When YbYI<sub>5</sub> (space group P-3, #147) is calculated with r²SCAN+rVV10, the volume is 40.9 Å^3/atom.
When CoVO<sub>3</sub> (space group P-1, #2) is calculated with r²SCAN+U, the E<sub>form</sub> is -2.00 eV per atom.
When SiAs<sub>2</sub>Se<sub>5</sub> (space group C2, #5) is calculated with r²SCAN+rVV10, the density is 3.71 g/cm³, the energy above the lowest-energy combination of other phases is 67 meV per atom and the energy of cohesion is 3.26 eV per atom.
We ran r2SCAN meta-GGA on CaZn2O3 (space group Cmc21) and found that its density is 4.55 g/cm³, its energy above the lowest-energy combination of other phases is 45 meV per atom and its energy of cohesion is 4.38 eV per atom.